Calculated properties

Calculations on the reaction PH3(g) → PH2* + H* (dissociative adsorption) at the two atoms of one dimer (bare Si and bare Si) on clean Si(001)-(2×1) with a subsurface Ga atom under the reaction site (2.36 nm² supercell) with r2SCAN+rVV10 (remark: not checked against measurements) yield a reaction energy (from the separated reactants to the product) of -2.31 eV. Calculations on the reaction Hf(MeCp)2Me(OMe) → Hf(MeCp)2(OMe)* + Me* (Hf(MeCp)2Me(OMe) = methoxo(methyl)bis(methylcyclopentadienyl)hafnium) on amorphous TiO2 with 4.1 OH/nm² (surface cell area 1.46 nm²) with HSE06-D3(BJ)//r2SCAN+rVV10 (remark: not checked against measurements; one patch of a glass that a learned potential made) yield a reaction energy (from the separated reactants to the adsorbed products, with the surface annealed) of -1.77 eV. Calculations on the reaction Ru(C6H6)(chd)* → Ru(cyclo[CH2CHCHCHCHCH])(C6H6)* + H* on Ru/Si-terminated CsCl-type RuSi(110) (chd: 1,3-cyclohexadiene) with optB88-vdW//rev-vdW-DF2 (remark: this method puts whole depositions too far uphill) yield a reaction energy (each species adsorbed separately) of -0.46 eV. Calculations on the elementary step Ta(NH)Cl2* → Ta(NH)Cl* + Cl* on the N-terminated (10-11) surface of ε-phase TaN with RPBE//rev-vdW-DF2 (remark: this method puts whole depositions too far uphill) yield a reaction energy (each species adsorbed separately) of -0.25 eV.